First-principles data

Crystal & Space group & System & Functional & Remark & Result \\
\hline
CsCl-type MgRh & Pm$\bar{3}$m, No. 221 & - & PBEsol, Reuss's bound at 300 K & - & Reuss bulk modulus at 300 K by PBEsol 120.9 GPa \\
BrMoSe$_3$Ta & P3m1, No. 156 & - & r2SCAN+D4 & - & density-of-states mass of the electrons 2.02 mₑ; electrons' least distance to the next band, among the states near their edge 1.29 eV; electron mass in the lightest direction 0.51 mₑ; electrons' distance to the next band at their edge 1.43 eV; density-of-states mass of the holes 3.04 mₑ; holes' least distance to the next band, among the states near their edge 0.93 eV \\
RuPtBe2 & Fm-3m & - & r²SCAN & - & mean ε2 of the transitions between bands from 800 to 2500 nm 19.7; mean absorption of a small sphere in water from 700 to 1350 nm 2.8 μm² per μm³; mean absorption of a small sphere in water from 400 to 700 nm 25.7 μm² per μm³ \\
monoclinic tricadmium tellurate & - & - & r2SCAN+rVV10 & - & energy of formation -1.37 eV/atom \\
BaPtBi intermetallic & P$\bar{6}$m2, No. 187 & - & r2SCAN+rVV10 & - & width of the clear window above the lowest plasmon 0.00 eV; width of the hyperbolic range of photon energy 0.00 eV; chroma C* 15; lightness L* 73; redness a* -3; yellowness b* 14 \\
Ta$_3$Ga intermetallic & Pm$\bar{3}$n, No. 223 & wavelength: 633, thickness: 10 & r2SCAN, for the best-conducting or the mean polarisation & - & energy of the lowest plasmon for the best-conducting or the mean polarisation 20.33 eV \\
bismuth selenide bromide & Pnma, No. 62 & - & r2SCAN, of the electrons alone & - & birefringence 0.522; refractive index 2.823 \\
radium zirconium sulfide RaZr$_4$S$_8$ & P2/m, No. 10 & - & r²SCAN & - & net moment 0.00 μB/atom \\
magnesium iron phosphide MgFe$_2$P$_2$ & I4/mmm, No. 139 & - & r²SCAN & - & largest atomic moment 0.95 μB; magnetisation 0.00 T; size of the spin polarisation at Fermi level 0.0 %; lead of parallel spins over the best other order -6 meV per magnetic atom \\
lithium scandium beryllium carbide LiSc$_2$BeC$_4$ & Immm, No. 71 & - & r²SCAN & - & volume 10.5 Å³/atom \\
KNaTa2O6 & R3m & - & r²SCAN & without LO-TO splitting & top optical phonon 957 cm-1 \\
yttrium zinc phosphide YZn$_3$P$_3$ & R3m, No. 160 & - & r2SCAN, of the electrons alone, at long wavelengths & - & refractive index 3.449; birefringence 0.049 \\